Computed values

LaNi<sub>2</sub>Zn (space group P6<sub>3</sub>/mmc) (+2.4% biaxial strain parallel to (0001)) was studied in MACE-MPA-0 (machine-learned potential), where its average volume per atom equals 17 Å³ per atom.